| Crystal | Symmetry | Functional | E_f [eV/atom] |
|---|---|---|---|
| Na5Bi2Ti4Nb3O7F28 | P1 | r2SCANh | -3.25 |
| NaBeP | P4/nmm | r2SCAN | -0.56 |